Simulation summary

At the PBE level, Cd4SSeTe2 (space group C2/m) shows a ⟨d⟩ from the Cd site to its 6 NNs of 2.935 Å. According to PBEsol, CsCdF3 (space group R3c) (in the unit cell of CsPbF3) has a ⟨d⟩ from the Cd site to its 6 NNs of 2.391 Å.